Calculated properties

According to rev-vdW-DF2, Pt(CH3)3Cp adsorbed on Si-terminated PtSi(011) (axes b < a < c) has a d(C_ads–Si_surf), shortest of 2.12 angstrom, a maximum Pt-C bond length within the adsorbate of 2.36 angstrom and a longest C-C bond length in the adsorbate of 1.48 angstrom. At the harmonic transition-state theory on RPBE//rev-vdW-DF2 level, surface decomposition of CH2C(CH2)NH* to CH2C(CH2)N* + H* on the Si termination of CoSi2(111) shows a log10 of the forward rate constant in s⁻¹ at 200 °C of 3.4, a log10 of the forward rate constant in s⁻¹ at 300 °C of 5.1, a log10 of the forward rate constant in s⁻¹ at 400 °C of 6.2 and a log10 kb (s⁻¹ per site, unit coverages) at 300 °C of 5.6. At the r2SCAN ΔSCF on r2SCAN+rVV10 geometries level, a Ru atom (bonded to 6 C, and to 3 Ru of the surface) of intact adsorbed (2,4-dimethylpentadienyl)(ethylcyclopentadienyl)ruthenium on clean (0001) surface of ruthenium (adsorbed at a surface density of 0.99 × 10¹⁴ per cm²) (remark: not checked against measurements; partly dissociated, with a bond stretched by over 18%; less sure for a transition metal in a compound) shows a core-level Ru 3d5/2 binding-energy shift (relative to Ru bonded to 10 C in gaseous Ru(EtCp)(dmpd), after adding the adsorbate-free surface's work function) of -0.79 eV, an initial-state part of the Ru 3d5/2 shift (relative to Ru bonded to 10 C in gaseous Ru(EtCp)(dmpd), after adding the adsorbate-free surface's work function) of 1.86 eV and a final-state (screening) part of the Ru 3d5/2 shift (relative to Ru bonded to 10 C in gaseous Ru(EtCp)(dmpd), after adding the adsorbate-free surface's work function) of -2.65 eV. According to RPBE, TiN (#225) (relaxed [111] tensile loading at a fixed hydrostatic pressure of 4 GPa, with the pressurized crystal as the stress and strain reference) (remark: past the first instability in r2SCAN) has a true stress in tension at 47.5% strain of 99.4 GPa. According to r2SCAN ΔSCF, a Ga atom (neighbours O at 1.83, 1.87 and 1.88 Å; H at 1.59 Å; nearest metal In at 2.87 Å; 1.59 Å from the defect) at an O vacancy holding one H (charge +1; as H on metal; the missing O was bonded to 1 In and 2 Ga; nearest metals Ga at 1.9 Å, Ga at 2.0 Å, In at 2.3 Å, In at 3.3 Å and Ga at 3.5 Å) in amorphous In-Ga oxide (In:Ga = 1:2) (remark: not checked against measurements; a learned potential made the glass; without the cell's charged background, about 0.2 eV higher per unit of positive charge) has a Ga 2p core-level shift (CLS) from the mean Ga binding energy in the pristine film of 0.01 eV. At the r2SCAN + T-matrix and Boltzmann transport level, a S atom occupying a N lattice site (SN) in β-Si3N4 (site: N 2c (3-fold axis), charge state: +1, 1E20 defects/cc, w/o free-carrier scattering, directional avg.) (remark: this method missed its lab check on dopants that give free carriers; the defect's scattering is probably a little low; this method makes the pure crystal's conductivity far too high; a defect's relative effect may be much too large) shows a relative lowering of the 300 K lattice thermal conductivity of 39 %. According to optB86b-vdW on r2SCAN geometries, Mn migration by the interstitial mechanism in Ta (Im-3m) (remark: not checked against measurements; a lower path may be missing; activation energies built on it missed their lab check) has a migration energy for three-dimensional diffusion of 0.25 eV. At the LAK on r2SCAN geometries level, an O atom (bonded to 1 In, 1 Ga and 1 Zn at 1.89 to 2.16 Å) in low-density amorphous InGaZnO4 (5.53 g/cm³) (no defects, quench #2) (remark: such values missed their lab check; a learned potential made the glass) shows a ¹⁷O quadrupole coupling constant (C_Q) of 3.90 MHz.